pristine (0001) facet of Ru, ordered monolayer of the thiol C6H6S (R-SH → RS* + ½ H2, R = phenyl), packing density 3.17 molecules/nm², 1 per supercell by optB88-vdW on rev-vdW-DF2 geometries (remark: not checked against measurements; noisy by about 0.05 eV) -> work function of the uncoated surface 5.32 eV